Computed values

barium lead fluoride (Ba₂PbF₈) [Cm] | DFT (r2SCAN) | energy above hull: 45 meV/atom | cohesive energy: 4.55 eV/atom | density: 6.13 g/cm³ | formation energy with spin-orbit coupling: -3.260 eV/atom
yttrium zirconium niobium nitride (Y₂ZrNbN₄) [P2/m] | DFT (r2SCAN) | absorption of a small sphere in water (400 to 700 nm): 42 μm²/μm³ | absorption of a small sphere in water (700 to 1350 nm): 5.0 μm²/μm³
C2H4CdIN5 [P21/c] | r2SCAN+rVV10 | electrons per atom (filled shells, Cd 4d): 10 | band centre from the valence band top (filled shells, Cd 4d): -7.73 eV | electrons per atom (filled shells, C 2p): 1.9 | band centre from the valence band top (filled shells, C 2p): -6.70 eV | electrons per atom (filled shells, N 2p): 3.9 | band centre from the valence band top (filled shells, N 2p): -5.33 eV
FrSm(SeO₄)₂ [P3̄] | DFT (r2SCAN) | volume: 20.4 Å³ per atom
MgFeSn₂ intermetallic [Cmcm] | DFT (r2SCAN) | states at the Fermi level per eV per atom of its element (Fe 3d): 1.01 | states at the Fermi level per eV per atom of its element (Sn 5s): 0.028 | states at the Fermi level per eV per atom of its element (Sn 5p): 0.29
Ag₁₁In₉ intermetallic [P2/m] | DFT (r2SCAN) | states at the Fermi level per eV per atom of its element (Ag 4d): 0.044 | states at the Fermi level per eV per atom of its element (In 5s): 0.10 | states at the Fermi level per eV per atom of its element (In 5p): 0.34
Cr4GaAl [Cmmm] | DFT (r2SCAN) | quadrupole coupling size (Al): 2.62 MHz | highest NQR line (Al): 0.785 MHz
ScMnRh₂ intermetallic [P4/mmm] | DFT (r2SCAN) | net magnetic moment: 1.15 μB per atom
Rb4PdSbCl12 [P4/mmm] | DFT (r2SCAN) | mean spins with what they induce (Sb): 0.29 μB
AlNb3(PO4)6 [R3] | DFT (r2SCAN) | electron mass (in the ab plane): 6.9 m_e | electron mass (along c): 6.3 m_e
Sr₄Ca₄Co₅Fe₃O₂₄ [P1] | hybrid DFT (HSE06) | sizes of the largest moments within atomic spheres (Fe): 3.41 μB | sizes of the largest moments within atomic spheres (Co): 2.77 μB | sizes of the largest moments within atomic spheres (O): 0.22 μB
CoMoSeO6 [P21212] | r2SCAN+U+rVV10 shifted to the HSE06 gap | refractive index at 589 nm (along a): 2.31 | refractive index at 589 nm (along b): 2.39 | refractive index at 589 nm (along c): 2.14